Calculated properties

transition-state theory on r2SCAN+rVV10 run on bare TiN(100), reaction [C6H5O3P]H* + Ru(EtCp)2 → [C6H5O3P]Ru(EtCp)* + EtCpH (Ru(EtCp)2 = bis(ethylcyclopentadienyl)ruthenium) at a full inhibitor layer of phenylphosphonic acid (bound by PhPO3H2 → PC6H6O3* + ½ H2; 4.5 per nm²), less one molecule per cell,, 1.78 nm² cell, gas at 10 Pa (remark: not checked against measurements; a higher saddle may lie on the way; no saddle was found; the products lie above the transition state; with estimated vibrations) finished: log10 of the reaction probability per surface collision at 250 °C = -24.7
ωB97M-V//r2SCAN+rVV10 run on amorphous MoO3 slab with a surface OH density of 4.1 per nm², modeling the native oxide on molybdenum, reaction [C2H3O2]* + MoO2Cl2 → Cl* + [C2H3O2]MoO2Cl* at a full inhibitor layer of acetic acid (bound by AcOH + OH* → C2H3O2* + H2O; 4.1 per nm²), less one molecule per cell,, 1.46 nm² cell (remark: not checked against measurements; a structure isn't fully relaxed; one patch of a glass that a learned potential made; the reference layer relaxed to a lower form) finished: energy of the adsorbed products relative to the separated reactants = -0.85 eV
transition-state theory on r2SCAN+rVV10 run on a-SiO2 with a surface OH coverage of 4.1 per nm², HfCl4 adsorbed on a full inhibitor layer of phenylphosphonic acid (bound by PhPO3H2 + OH* → PC6H6O3* + H2O; 3.4 per nm²), 1.45 nm² cell (remark: not checked against measurements; one patch of a glass that a learned potential made; the slab has a lower form; with estimated vibrations) finished: Arrhenius parameter E_a of molecular desorption at 250 °C = 1.54 eV, log10 of the pre-exponential factor for molecular desorption in s⁻¹ at 250 °C = 18.0, log10 k_des (k_des in s⁻¹) for desorption of the intact molecule at 150 °C = -0.3, log10 k_des (k_des in s⁻¹) for desorption of the intact molecule at 250 °C = 3.2, log10 k_des (k_des in s⁻¹) for desorption of the intact molecule at 350 °C = 5.5
transition-state theory on rev-vdW-DF2//r2SCAN+rVV10 run on pristine Cu(111), reaction C4H7O2* + H2O → nPrCOOH + OH* at a full inhibitor layer of butanoic acid (bound by nPrCOOH → C4H7O2* + ½ H2; 6.1 per nm²), 1.48 nm² cell, gas at 10 Pa (remark: r2SCAN+rVV10 missed its lab check on layers' densities and losses; a higher saddle may lie on the way; a lower path may exist; includes a rearrangement of the surface; may be too slow, as its settled product isn't used) finished: log10 of the net turnover frequency in s⁻¹ at 150 °C, neglecting competing reactions = -4.6, log10 of the net turnover frequency in s⁻¹ at 250 °C, neglecting competing reactions = -3.5, log10 of the net turnover frequency in s⁻¹ at 350 °C, neglecting competing reactions = -2.8, log10 of the net turnover frequency in s⁻¹ at 450 °C, neglecting competing reactions = -2.3
transition-state theory on r2SCAN+rVV10 run on bare W(110), MoCl5 adsorbed on a full inhibitor layer of aniline (bound by aniline → C6H6N* + ½ H2; 2.7 per nm²), 1.48 nm² cell (remark: not checked against measurements; the inhibitors move aside, over an unknown barrier; with estimated vibrations) finished: Arrhenius parameter E_a of molecular desorption at 400 °C = 3.56 eV, log10 of the pre-exponential factor for molecular desorption in s⁻¹ at 400 °C = 18.7, log10 k_des (k_des in s⁻¹) for desorption of the intact molecule at 250 °C = -15.6, log10 k_des (k_des in s⁻¹) for desorption of the intact molecule at 400 °C = -8.0, log10 k_des (k_des in s⁻¹) for desorption of the intact molecule at 550 °C = -3.1
r2SCAN+rVV10 run on bare Ru(0001), reaction [C6H5S]* + Ru(tmm)(CO)3 → [C6H5S]Ru(tmm)(CO)2* + CO (Ru(tmm)(CO)3 = tricarbonyl(trimethylenemethane)ruthenium) at a full inhibitor layer of benzenethiol (bound by PhSH → C6H5S* + ½ H2; 1.9 per nm²), 1.57 nm² cell (remark: not checked against measurements; from a constrained structure, not a true saddle) finished: ΔE‡ relative to the separated reactants = 0.50 eV, activation barrier relative to the adsorbed state = 1.13 eV
r2SCAN+rVV10 run on amorphous HfO2 with 6.7 OH per nm², H2O adsorbed on a full inhibitor layer of benzotriazole (bound by benzotriazole + OH* → C6H4N3* + H2O; 4.2 per nm²), 1.19 nm² cell (remark: one patch of a glass that a learned potential made) finished: minimum interatomic distance between O of the adsorbed molecule and Hf of the substrate surface = 2.27 Å, minimum interatomic distance between H of the adsorbed molecule and O of the substrate surface = 1.59 Å, maximum O-H bond elongation upon adsorption = 5 %, net QTAIM (Bader) charge of the adsorbed species = 0.01 e
r2SCAN+rVV10 run on a-Ta2O5 with a surface OH coverage of 4.7 per nm², tricarbonyl(trimethylenemethane)ruthenium adsorbed on a full inhibitor layer of butylphosphonic acid (bound by BuPO3H2 + OH* → PC4H10O3* + H2O; 4.7 per nm²), 1.27 nm² cell (remark: one patch of a glass that a learned potential made; the slab has a lower form) finished: nearest-neighbor distance from the molecule's O to inhibitor H = 2.59 Å, vertical distance of the precursor's Ru above the undisturbed layer's highest heavy atom = 1.1 Å, net QTAIM (Bader) charge of the adsorbed species = 0.00 e